Computed values

ScHfZr₂ (Pnma), Ta_Zr (site 2 of 2), sublattice concentration 1/16 | DFT-r2SCAN | energy of substitution: 0.59 eV